Simulation summary

When the point defect Se_i^{0} in Ta2TiPt2Se10 (P1) (30-atom cell, from the pure elements) is calculated with r²SCAN+D3(BJ), the defect formation enthalpy ΔHf is 1.84 eV.

When the point defect v_P^{0} in Y3PO3 (P-1) (28-atom cell, from the pure elements) is calculated with r2SCAN meta-GGA, the defect formation enthalpy ΔHf is 4.43 eV.

When the point defect In_P^{0} (site 2 of 5) in In5AlP5Sb (P3m1) (48-atom cell, from the pure elements) is calculated with r²SCAN+D3(BJ)-ATM, the defect formation enthalpy ΔHf is 2.81 eV.

When the point defect v_P^{0} (site 2 of 2) in Al6P2AsSb3 (P3m1) (48-atom cell, from the pure elements) is calculated with r2SCAN meta-GGA (remark: doubtful), the defect formation enthalpy ΔHf is 3.98 eV.

We ran PET-OMat-S (machine-learned potential) on the point defect In_i^{0} in IrIn2 (Fm-3m) (24-atom cell, Ir-rich) and found that its defect formation enthalpy ΔHf is 1.37 eV.

We ran DFT-LDA on the point defect v_I^{0} in AgC4NH3I (P-1) (60-atom cell, from the pure elements) (remark: doubtful: it includes the strain energy of another functional's geometry) and found that its defect formation enthalpy ΔHf is 2.78 eV.

We ran HSE06 hybrid DFT on a neutral O vacancy (site 3 of 8) in BiTeO4 (Cc) (24-atom cell, from the pure elements) (remark: doubtful: it includes the strain energy of another functional's geometry) and found that its defect formation enthalpy ΔHf is 2.28 eV.

When a neutral Cu vacancy (site 2 of 2) in Ag3Cu4 (R3) (28-atom cell, Ag-rich) is calculated with HSE06 hybrid DFT (remark: doubtful: it includes the strain energy of another functional's geometry), the defect formation enthalpy ΔHf is 0.93 eV.

We ran r2SCAN meta-GGA on the point defect B_i^{0} in Pt2NiCu9 (Cmmm) (24-atom cell, from the pure elements) and found that its defect formation enthalpy ΔHf is 0.27 eV.

When a neutral Ni vacancy in Sc2MnNiO6 (P21/c) (40-atom cell, from the pure elements) is calculated with r²SCAN+rVV10 (remark: not the ground state; doubtful: it includes the strain energy of another functional's geometry), the defect formation enthalpy ΔHf is 3.68 eV.

We ran DFT-LDA on the point defect v_As^{0} (site 1 of 3) in Ga4BAs3Sb2 (R3m) (40-atom cell, from the pure elements) (remark: doubtful: it includes the strain energy of another functional's geometry) and found that its defect formation enthalpy ΔHf is 2.20 eV.

We ran PET-OMat-S (machine-learned potential) on the point defect v_Cu^{0} in ScCu2Si2 (I4/mmm) (25-atom cell, from the pure elements) and found that its defect formation enthalpy ΔHf is 0.97 eV.

We ran SG4 on the point defect Ti_i^{0} in Ti6N (P-31m) (28-atom cell, N-rich) (remark: doubtful: it includes the strain energy of another functional's geometry) and found that its defect formation enthalpy ΔHf is 3.13 eV.

We ran MACE-MPA-0 (machine-learned potential) on the point defect H_i^{0} in perovskite KTaO3 (40-atom cell, from the pure elements) and found that its defect formation enthalpy ΔHf is 0.44 eV.

When the point defect v_C^{0} in Zr3C2Si (P63/mmc) (36-atom cell, from the pure elements) is calculated with DFT (PBEsol), the defect formation enthalpy ΔHf is 2.42 eV.

We ran MACE-MPA-0 (machine-learned potential) on the point defect Li_i^{0} in SrMg2N2 (P4mm) (30-atom cell, from the pure elements) and found that its defect formation enthalpy ΔHf is 0.24 eV.

We ran DFT-LDA on the point defect v_Y^{0} in Y2Pt3CuGe4 (P-4m2) (30-atom cell, from the pure elements) (remark: doubtful: it includes the strain energy of another functional's geometry) and found that its defect formation enthalpy ΔHf is 4.47 eV.

When the point defect v_Te^{0} (site 4 of 4) in ordered Mg0.125Cd0.875Te (Fmm2) (32-atom cell, from the pure elements) is calculated with DFT (PBEsol), the defect formation enthalpy ΔHf is 2.68 eV.

We ran MACE-MPA-0+D3(BJ) (machine-learned potential) on the point defect Li_i^{0} in AlCl3 (R-3) (32-atom cell, Al-rich) and found that its defect formation enthalpy ΔHf is -2.19 eV.

When the point defect v_Si^{0} in CaRhNiSi2 (I-4m2) (25-atom cell, from the pure elements) is calculated with DFT (PBEsol), the defect formation enthalpy ΔHf is 2.84 eV.

We ran DFT (PBEsol) on the point defect C_i^{0} in Ag2GaAl6 (C2/m) (27-atom cell, from the pure elements) and found that its defect formation enthalpy ΔHf is 1.33 eV.

When the point defect v_Pd^{0} (14-fold site) in LaPd8Cu4 (C2/m) (26-atom cell, from the pure elements) is calculated with rev-vdW-DF2 (remark: doubtful: it includes the strain energy of another functional's geometry), the defect formation enthalpy ΔHf is 1.40 eV.

We ran r2SCAN meta-GGA on a neutral Ga-on-Al antisite in In2GaAlAs4 (I-42m) (40-atom cell, from the pure elements) and found that its defect formation enthalpy ΔHf is 0.39 eV.

We ran SCAN+rVV10 on a neutral Te vacancy (site 6 of 8) in Be4CdZn3Te8 (P3m1) (48-atom cell, from the pure elements) (remark: doubtful: it includes the strain energy of another functional's geometry) and found that its defect formation enthalpy ΔHf is 1.37 eV.

We ran DFT (PBEsol) on the point defect v_Ga^{0} in In5GaP5As (P3m1) (48-atom cell, from the pure elements) (remark: doubtful) and found that its defect formation enthalpy ΔHf is 3.95 eV.

We ran r2SCAN meta-GGA on the point defect Al_Zr^{0} in Zr2AlN (R-3m) (52-atom cell, from the pure elements) and found that its defect formation enthalpy ΔHf is 2.05 eV.

When the point defect v_Ga^{0} in ScHfPd4Ga2 (P-6m2) (32-atom cell, from the pure elements) is calculated with HSE06 hybrid DFT (remark: doubtful: it includes the strain energy of another functional's geometry), the defect formation enthalpy ΔHf is 2.37 eV.

When the point defect v_O^{0} (site 1 of 9) in La5LuO9 (P3m1) (45-atom cell, from the pure elements) is calculated with SevenNet-l3i5 (machine-learned potential), the defect formation enthalpy ΔHf is 5.78 eV.

We ran HSE06 hybrid DFT on the point defect v_Cl^{0} in Fr2AgBiCl6 (Fm-3m) (30-atom cell, from the pure elements) (remark: doubtful: it includes the strain energy of another functional's geometry) and found that its defect formation enthalpy ΔHf is 2.79 eV.

When the point defect v_Pd^{0} (next to 4 Ge, 4 Ni, 4 Pd and 1 Si) in ordered PdNiGe0.5Si0.5 (P4mm) (24-atom cell, from the pure elements) is calculated with HSE06 hybrid DFT (remark: doubtful: it includes the strain energy of another functional's geometry), the defect formation enthalpy ΔHf is 2.22 eV.

When the point defect Au_La^{0} in CaLaAuCu (F-43m) (32-atom cell, from the pure elements) is calculated with r2SCAN meta-GGA (remark: doubtful), the defect formation enthalpy ΔHf is 1.52 eV.

When the point defect v_Pd^{0} in PdAu2In (P4/mmm) (32-atom cell, from the pure elements) is calculated with HSE06 hybrid DFT (remark: doubtful: it includes the strain energy of another functional's geometry), the defect formation enthalpy ΔHf is 1.17 eV.